Simulation summary

[DFT-PBEsol] In2SnI4 (#12): total (electronic + ionic) dielectric constant = 21
[DFT-r2SCAN] Ba3Sr4O7 (#71), uniaxial strain ∥ [001]: -3.6%, transverse dimensions constant: total (electronic + ionic) dielectric constant = 46
[DFT-PBEsol] Ag2Ga2GeO6 (C2/m) (remark: doubtful): total (electronic + ionic) dielectric constant = 9
[DFT-PBEsol] KLi2Sb (#225): total (electronic + ionic) dielectric constant = 17
[DFT-PBEsol] K5AuO2Te (#123): total (electronic + ionic) dielectric constant = 8
[DFT-PBEsol] layered LiNbO2, under biaxial strain of -1% in the (10-10) plane: total (electronic + ionic) dielectric constant = 14
[r²SCAN+D3(BJ)] Sr2H2BrI (P4mm): total (electronic + ionic) dielectric constant = 8
[DFT-PBEsol] Li2SnS3 (#44): total (electronic + ionic) dielectric constant = 8
[DFT-PBEsol] Y2O2S (#15), at the lattice parameters of Bi2O2S: total (electronic + ionic) dielectric constant = 42; vs experiment: unstrained Y2O2S (P-3m1): static permittivity 18 (approximate)
[DFT-PBEsol] chalcopyrite AgAlSe2 (remark: doubtful): total (electronic + ionic) dielectric constant = 10
[DFT-r2SCAN] Zn2ZrO4 (#55): total (electronic + ionic) dielectric constant = 25
[r²SCAN+D3(BJ)-ATM] Si3GeN4O2 (P1): total (electronic + ionic) dielectric constant = 7
[DFT-PBEsol] Al3B2P5 (R3m) (remark: doubtful): total (electronic + ionic) dielectric constant = 11
[DFT-r2SCAN] Mg2Sb2O7 (#12): total (electronic + ionic) dielectric constant = 10
[DFT-r2SCAN] CsRbK2I4 (#10): total (electronic + ionic) dielectric constant = 5
[DFT-PBEsol] La2S2Po (C2/m): total (electronic + ionic) dielectric constant = 16
[DFT-PBEsol] GaAlB2N4 (#160): total (electronic + ionic) dielectric constant = 10
[DFT-PBEsol] K2LiInCl6 (#164): total (electronic + ionic) dielectric constant = 16
[DFT-PBEsol] Na3BiS4 (I-43m) (remark: doubtful: two programs disagree under PBEsol): total (electronic + ionic) dielectric constant = 14
[DFT-PBEsol] MgCd2ZnS4 (#156): total (electronic + ionic) dielectric constant = 9
[DFT-PBEsol] Sr2ZnSe2F2 (#115): total (electronic + ionic) dielectric constant = 12
[DFT-r2SCAN] K2CdSnS4 (#5), -0.8% strain applied along the [010] axis: total (electronic + ionic) dielectric constant = 9
[DFT-r2SCAN] YAgO2 (#194): total (electronic + ionic) dielectric constant = 10
[DFT-r2SCAN] Mg3BeH4F4 (#5): total (electronic + ionic) dielectric constant = 3
[DFT-PBEsol] LuScV2O8 (I-4m2): total (electronic + ionic) dielectric constant = 16
[DFT-r2SCAN] SrO2 (#63): total (electronic + ionic) dielectric constant = 6
[DFT-PBEsol] ilmenite NaNbO3: total (electronic + ionic) dielectric constant = 15; vs experiment: NaNbO3 (perovskite, Pbcm): static permittivity 350
[SG4] NiAs-type BaO, +2.4% strain applied along the [1-100] axis: total (electronic + ionic) dielectric constant = 29; vs experiment: unstrained BaO (Fm-3m): static permittivity 34 (298 K)
[DFT-PBEsol] Pb2CdS2Se (#8) (remark: doubtful): total (electronic + ionic) dielectric constant = 47
[DFT-r2SCAN] Rb2CaMgBi2 (#115) (remark: doubtful): total (electronic + ionic) dielectric constant = 12
[r²SCAN+D3(BJ)] Sr2RuH6 (#225): total (electronic + ionic) dielectric constant = 10
[DFT-r2SCAN] RbScTeSe (#1): total (electronic + ionic) dielectric constant = 14